| Formula | Space group | Theory | Second-order elastic constant C44 [GPa] | Poisson's ratio (Voigt–Reuss–Hill average) | Vickers hardness (empirical model) [GPa] | Polycrystalline longitudinal elastic wave velocity v_l [km s⁻¹] | Polycrystalline shear wave velocity [km s⁻¹] | Debye temperature Θ_D from the average sound velocity [K] |
|---|---|---|---|---|---|---|---|---|
| CGe4Si4Sn | R3m | PET-OMat-S (machine-learned potential) | 37.78 | 0.282 | 5.443 | 5.281 | 2.910 | 351.0 |